DFT results

amorphous HfF4, ligand transfer F* + SOCl2 → Cl* + SOFCl, which hands Cl to a top Hf atom (originally bonded to 6 F), 1.39 nm² cell
functional: r2SCAN+rVV10
remark: one site of one small amorphous model
Cl-Hf distance at the transition state (a bond that the reaction forms): 2.47 Å
S-F distance at the transition state (a bond that the reaction forms): 2.40 Å
S-Cl distance at the transition state (a bond that the reaction breaks): 2.89 Å
F-Hf distance at the transition state (a bond that the reaction breaks): 1.98 Å
lower bound on the transition state's imaginary frequency: 45 cm-1